compound	space group	functional	reflectivity (450 nm) [%]	reflectivity (550 nm) [%]	reflectivity (633 nm) [%]	reflectivity (650 nm) [%]
Hf4Mn3Ru intermetallic	P4/mmm	r²SCAN	51	48	49	50